Calculated properties

MgSc2HfS6 (R3)
functional: r²SCAN
compression modulus: 84 GPa

NiCu4Au3 (I4/mmm, tetragonal)
functional: r²SCAN
compression modulus: 166 GPa

W2CrIr9 (P4/mmm)
functional: r²SCAN
compression modulus: 342 GPa

Sr3NbV2O9 (P2, monoclinic)
functional: r2SCAN+U
compression modulus: 173 GPa